First-principles data

WMo (Cmmm) / LAK / density of states within about 0.2 eV of the Fermi level 0.446 states/eV per atom
ZrReSe4, sheet, lattice parameters set to MoReSe4 values / MS2 / density of states within about 0.2 eV of the Fermi level 0.586 states/eV per atom
EuAl2Si2 (P-3m1), +0.5% uniaxial strain along [0001] / WC (remark: doubtful) / density of states within about 0.2 eV of the Fermi level 0.558 states/eV per atom / spin polarisation near the Fermi level 72.95 %
PtCoSi (P63/mmc) / DFT (PBEsol) / density of states within about 0.2 eV of the Fermi level 0.565 states/eV per atom
fluorite-type AuGa2 / DFT (PBE) / density of states within about 0.2 eV of the Fermi level 0.327 states/eV per atom / mean Fermi velocity 11.25 10⁵ m/s
LiAuTaCl6 (R3), P = 1 GPa / rev-vdW-DF2 / density of states within about 0.2 eV of the Fermi level 0.632 states/eV per atom
Pd2NiSi6 (I4/mmm) / DFT (PBEsol) / density of states within about 0.2 eV of the Fermi level 0.324 states/eV per atom
Ti2SiPb (P-6m2), -1.5% biaxial strain parallel to (0001), zero out-of-plane strain / DFT (PBE) / density of states within about 0.2 eV of the Fermi level 0.601 states/eV per atom / energy relative to the unstrained cell 5.134 meV/atom / mean in-plane stress, positive in tension -2.728 GPa
tantalum digermanide (I4/mmm), P = 3 GPa / WC+SOC / density of states within about 0.2 eV of the Fermi level 0.267 states/eV per atom / mean Fermi velocity 7.836 10⁵ m/s
InB2P3 (P3m1) / DFT (r2SCAN) / density of states within about 0.2 eV of the Fermi level 0.202 states/eV per atom
CsCl-type AgZn, sheared by +0.75% between the [001] and [110] axes / DFT (r2SCAN) / density of states within about 0.2 eV of the Fermi level 0.233 states/eV per atom / mean Fermi velocity 14.70 10⁵ m/s / energy relative to the unstrained cell 0.075 meV/atom / shear stress 0.310 GPa
α-tungsten / DFT (r2SCAN) / density of states within about 0.2 eV of the Fermi level 0.392 states/eV per atom / mean Fermi velocity 8.542 10⁵ m/s
ordered ZrS1.5Te0.5 (P3m1) / r²SCAN+rVV10 / density of states within about 0.2 eV of the Fermi level 0.438 states/eV per atom
RuCo2Si6 (Immm) / DFT (PBEsol) / density of states within about 0.2 eV of the Fermi level 0.445 states/eV per atom
Rb2CdSnIBr5 (Pmmm) / DFT (PBEsol) / density of states within about 0.2 eV of the Fermi level 0.036 states/eV per atom
TaV2HfSi4 (Pmmm), P = 4 GPa / DFT (PBEsol) / density of states within about 0.2 eV of the Fermi level 0.639 states/eV per atom
GaB3N3Sb (Pmm2) / vdW-DF-C09 / density of states within about 0.2 eV of the Fermi level 0.146 states/eV per atom
TaSnSe4, sheet, +3% uniaxial strain along a shortest lattice vector / DFT (PBEsol) / density of states within about 0.2 eV of the Fermi level 0.447 states/eV per atom / energy relative to the unstrained cell 5.839 meV/atom / uniaxial stress, positive in tension 1.371 N/m
RuRhNiAl3 (P4mm) / DFT (PBE) / density of states within about 0.2 eV of the Fermi level 0.281 states/eV per atom
NbMoSe4 (P-6m2), -3.6% biaxial strain in the (0001) plane, other dimensions held / GFN1-xTB (tight binding) (remark: doubtful: it relaxed to a cell whose proportions differ from the given one's by over 8%) / density of states within about 0.2 eV of the Fermi level 0.791 states/eV per atom / energy relative to the unstrained cell 21.84 meV/atom / mean in-plane stress, positive in tension -5.564 GPa
Ti2Ta3N5 (R-3m), P = 20 GPa / DFT (r2SCAN) / density of states within about 0.2 eV of the Fermi level 0.406 states/eV per atom
TiRh3 (Pm-3m) / DFT (PBEsol) / density of states within about 0.2 eV of the Fermi level 0.877 states/eV per atom / mean Fermi velocity 4.157 10⁵ m/s
WC-type niobium nitride, under biaxial strain of -3% in the (0001) plane / RPBE / density of states within about 0.2 eV of the Fermi level 0.091 states/eV per atom / energy relative to the unstrained cell 47.26 meV/atom / mean in-plane stress, positive in tension -23.87 GPa
Fe2PtPdNi4 (Pmmm), under biaxial strain of +2% in the (001) plane / DFT (PBE) / density of states within about 0.2 eV of the Fermi level 0.734 states/eV per atom / spin polarisation near the Fermi level -60.42 % / largest spin moment on one atom 3.091 μB